DFT results

With r2SCAN on HSE06 geometries, we obtain for the Zr_Hf–Sc_Hf complex in baddeleyite-type hafnium(IV) oxide (charge +1, spin 1, about C1 symmetry, nucleus: O with 1 Zr at 2.04 Å, 1 Hf at 2.07 Å and 1 Sc at 2.16 Å, 2.56 Å from the atom with the most spin) a ¹⁷O quadrupole coupling constant of -2.26 MHz and a spin density integrated over the atom's Voronoi cell of 0.122 electrons.
With r2SCAN on HSE06 geometries, we obtain for the Si_Zr–Si_Zr complex in monoclinic zirconium(IV) oxide (charge +1, spin 1/2, about C1 symmetry, nucleus: O with 2 Si at 1.66 to 1.88 Å and 1 Zr at 2.37 Å, 4.26 Å from the atom with the most spin) (remark: the sign means little, as η is near 1) a ¹⁷O quadrupole coupling constant of -4.03 MHz.
Calculations on the V_O–Ga_Hf complex in ordered Hf0.5Zr0.5O2 (Pc) (polar orthorhombic phase, Hf and Zr in alternate (001) planes, charge -2, spin 1/2, on the O site with 2 Hf and 1 Zr at a mean 2.11 Å, about C1 symmetry, nucleus: O with 1 Hf at 2.02 Å and 2 Zr at 2.03 to 2.11 Å, 5.68 Å from the atom with the most spin) with r2SCAN on HSE06 geometries yield a ¹⁷O quadrupole coupling constant of -0.99 MHz and a spin density integrated over the atom's Voronoi cell of 0.021 electrons.
Calculations on Si on Al's site next to Si on Al's site in theta-Al2O3 (C2/m) (charge +1, spin 1/2, on the Al site with 4 O at a mean 1.77 Å and the Al site with 4 O at a mean 1.77 Å, about Cs symmetry, nucleus: O with 1 Si at 1.71 Å and 3 Al at 2.00 to 2.06 Å, 1.71 Å from the atom with the most spin, mean of 2 alike) with r2SCAN on HSE06 geometries (remark: this charge is never the stable one) yield a ¹⁷O quadrupole coupling constant of -3.32 MHz and a spin density integrated over the atom's Voronoi cell of 0.056 electrons.
Calculations on the V_O–S_O complex in monoclinic gallium sesquioxide (charge +1, spin 1/2, on the O site with 3 Ga at a mean 1.91 Å and the O site with 3 Ga at a mean 1.91 Å, about C1 symmetry, nucleus: O with 4 Ga at 1.92 to 2.08 Å, 4.23 Å from the atom with the most spin) with r2SCAN on HSE06 geometries (remark: this charge is never the stable one) yield a ¹⁷O quadrupole coupling constant of -2.65 MHz and a spin density integrated over the atom's Voronoi cell of 0.025 electrons.